At the DFT-PBEsol level, Zr$_4$V$_4$Sn$_3$Ge (space group I4mm) shows a theoretical density of 7.499 g/cm3, an average nearest-neighbour interatomic distance of 2.691 Å, an a-axis lattice constant of 5.403 Å, a c of 15.13 Å, an average bond length from Sn to its 9 closest atoms of 2.800 Å and an average bond length from Ge to its 9 closest atoms of 2.721 Å. At the DFT-r2SCAN level, Nb$_2$Mn (space group I4/mmm) shows a theoretical density of 8.549 g/cm3, an average nearest-neighbour interatomic distance of 2.664 Å, an a-axis lattice constant of 3.107 Å, a c of 9.691 Å and an average distance from the Nb site to its 14 nearest neighbors of 2.920 Å. At the r²SCAN+D3(BJ) level, In$_2$N (space group R-3m) shows a theoretical density of 7.923 g/cm3, an average nearest-neighbour interatomic distance of 2.374 Å, an a-axis lattice constant of 3.385 Å, a c of 30.87 Å and an average distance from the In site to its 3 nearest neighbors of 2.374 Å. According to DFT-r2SCAN, TlGaPBi (space group Cc) has a theoretical density of 7.309 g/cm3, an average nearest-neighbour interatomic distance of 2.542 Å, an a-axis lattice constant of 8.811 Å, a b-axis length of 8.790 Å, a c of 7.390 Å and a lattice parameter β (conventional cell) of 125.3 °. At the DFT-r2SCAN level, LiBa$_2$TiO$_6$ (space group Fm-3m) shows a theoretical density of 5.245 g/cm3, an average nearest-neighbour interatomic distance of 2.148 Å, an a-axis lattice constant of 8.137 Å and an average distance from the Ti site to its 6 nearest neighbors of 1.942 Å. At the DFT-r2SCAN level, Ta$_3$SnPb$_2$Se$_6$ (space group P-62m) shows a theoretical density of 8.800 g/cm3, an average nearest-neighbour interatomic distance of 2.705 Å, an a-axis lattice constant of 5.998 Å, a c of 9.387 Å, an average bond length from Sn to its 2 closest atoms of 3.030 Å and an average bond length from Pb to its 2 closest atoms of 3.049 Å. According to DFT-PBEsol, Pb$_2$MgSnTe$_4$ (space group R3m) has a theoretical density of 7.151 g/cm3, an average nearest-neighbour interatomic distance of 3.107 Å, an a-axis lattice constant of 4.443 Å, a c of 43.51 Å and an average distance from the Mg site to its 6 nearest neighbors of 3.010 Å. At the DFT-r2SCAN level, BaCaH$_2$N$_2$ (space group I4$_1$md) shows a theoretical density of 3.906 g/cm3, an average nearest-neighbour interatomic distance of 1.488 Å, an a-axis lattice constant of 5.390 Å, a c of 12.14 Å, an average bond length from Ba to its 10 closest atoms of 2.751 Å and an average bond length from Ca to its 10 closest atoms of 2.664 Å. At the DFT-PBEsol level, NbSb$_4$ (space group C2/c) shows a theoretical density of 7.041 g/cm3, an average nearest-neighbour interatomic distance of 2.740 Å, an a-axis lattice constant of 6.438 Å, a b-axis length of 13.25 Å, a c of 6.791 Å and a lattice parameter β (conventional cell) of 109.1 °. At the DFT-PBEsol level, CdSc2InN (space group P4/mmm) shows a theoretical density of 6.205 g/cm3, an average nearest-neighbour interatomic distance of 2.387 Å, an a-axis lattice constant of 4.345 Å, a c of 4.694 Å and an average distance from the Cd site to its 2 nearest neighbors of 2.347 Å. At the r²SCAN+D3(BJ) level, AuPSeS (space group P1) shows a theoretical density of 6.198 g/cm3, an average nearest-neighbour interatomic distance of 2.155 Å, an a-axis lattice constant of 5.653 Å, a b-axis length of 5.664 Å, a c of 6.185 Å and a ⟨d$_{NN}$⟩ for S of 2.028 Å. According to DFT-r2SCAN, CaAu$_2$Si$_2$ (space group I4/mmm) has a theoretical density of 8.636 g/cm3, an average nearest-neighbour interatomic distance of 2.601 Å, an a-axis lattice constant of 4.331 Å, a c of 10.05 Å and an average distance from the Si site to its 5 nearest neighbors of 2.506 Å. Experiment gives CaAu2Si2 (I4/mmm) a = 4.32, c = 10.02 Å (ThCr2Si2 type, single crystal, X-ray diffraction). According to DFT-r2SCAN, Mg3Sr3As4P2 (space group P-62m) (remark: doubtful: the cells may differ in a second way, such as a distortion that only some of them made, so their differences needn't come from the stated change) has a theoretical density of 3.861 g/cm3, an average nearest-neighbour interatomic distance of 2.680 Å, an a-axis lattice constant of 7.571 Å, a c of 6.042 Å and an average distance from the Mg site to its 6 nearest neighbors of 2.806 Å. According to DFT-r2SCAN, Hf$_5$ScRu$_4$Ga$_2$ (space group I4/mmm) has a theoretical density of 11.89 g/cm3, an average nearest-neighbour interatomic distance of 2.787 Å, an a-axis lattice constant of 4.626 Å, a c of 19.33 Å, an average bond length from Sc to its 14 closest atoms of 3.004 Å and an average bond length from Hf to its 14 closest atoms of 3.006 Å. At the DFT-r2SCAN level, AgNi3AuSn (space group R3m) shows a theoretical density of 11.12 g/cm3, an average nearest-neighbour interatomic distance of 2.564 Å, an a-axis lattice constant of 4.863 Å, a c of 13.12 Å, an average bond length from Ni to its 6 closest atoms of 2.487 Å and an average bond length from Au to its 6 closest atoms of 2.599 Å. According to DFT-r2SCAN, Fr$_2$Rb$_6$Te$_3$Se (space group Fmm2) has a theoretical density of 3.728 g/cm3, an average nearest-neighbour interatomic distance of 3.633 Å, an a-axis lattice constant of 12.14 Å, a b-axis length of 12.15 Å, a c of 17.16 Å and an average bond length from Te to its 8 closest atoms of 3.753 Å. At the DFT-PBEsol level, Na$_2$LiN$_9$ (space group C2/m) shows a theoretical density of 1.864 g/cm3, an average nearest-neighbour interatomic distance of 1.487 Å, an a-axis lattice constant of 6.088 Å, a b-axis length of 10.58 Å, a c of 5.333 Å and a lattice parameter β (conventional cell) of 111.9 °. At the DFT-r2SCAN level, AgTaNbMo$_3$ (space group Cmm2) shows a theoretical density of 11.17 g/cm3, an average nearest-neighbour interatomic distance of 2.746 Å, an a-axis lattice constant of 3.228 Å, a b-axis length of 4.444 Å, a c of 13.88 Å and an average distance from the Ag site to its 14 nearest neighbors of 2.992 Å. At the DFT-r2SCAN level, ordered In$_{0.6}$Al$_{0.4}$Sb (space group R3m) shows a theoretical density of 5.094 g/cm3, an average nearest-neighbour interatomic distance of 2.745 Å, an a-axis lattice constant of 4.526 Å, a c of 55.51 Å and an average distance from the Sb site to its 4 nearest neighbors of 2.774 Å. At the DFT-r2SCAN level, CdSiPBi (space group I2$_1$2$_1$2$_1$) shows a theoretical density of 5.918 g/cm3, an average nearest-neighbour interatomic distance of 2.474 Å, an a-axis lattice constant of 5.876 Å, a b-axis length of 6.254 Å, a c of 11.62 Å and an average distance from the Bi site to its 4 nearest neighbors of 2.752 Å. At the DFT-r2SCAN level, W3V (space group Fm-3m) shows a theoretical density of 16.44 g/cm3, an average nearest-neighbour interatomic distance of 2.704 Å, an a-axis lattice constant of 6.244 Å and an average distance from the V site to its 8 nearest neighbors of 2.704 Å. According to DFT-r2SCAN, Ga$_2$Al$_2$N$_3$As (space group Cmm2) has a theoretical density of 4.811 g/cm3, an average nearest-neighbour interatomic distance of 2.012 Å, an a-axis lattice constant of 6.674 Å, a b-axis length of 6.785 Å, a c of 4.731 Å and an average distance from the As site to its 4 nearest neighbors of 2.263 Å. According to DFT-r2SCAN, ordered Si$_{0.5}$Sn$_{0.5}$ (space group Pmm2) has a theoretical density of 4.498 g/cm3, an average nearest-neighbour interatomic distance of 2.508 Å, an a-axis lattice constant of 4.257 Å, a b-axis length of 8.454 Å, a c of 6.024 Å and an average distance from the Sn site to its 4 nearest neighbors of 2.655 Å. According to DFT-r2SCAN, Sr2Ca4TeSe5 (space group C2) has a theoretical density of 4.127 g/cm3, an average nearest-neighbour interatomic distance of 3.009 Å, an a-axis lattice constant of 7.511 Å, a b-axis length of 13.00 Å, a c of 7.506 Å and a lattice parameter β (conventional cell) of 109.6 °.